tetragonal CdI4Zn (space group #110)
functional: r²SCAN with spin-orbit coupling
r2SCAN Rashba fraction of the CBM spin texture: 100 %
r²SCAN single-axis weight of the spin polarisation at the bottom of the conduction band: 50 %
overall proportion of CBM spin polarization along one axis from r2SCAN: 50 %
valley splitting at the valence band maximum (r2SCAN): 0.000 meV